Calculated properties

BaNpO3 [Pm-3m]
functional: DFT (r2SCAN)
remark: the magnetic order is undecided
magnetisation: 0.00 T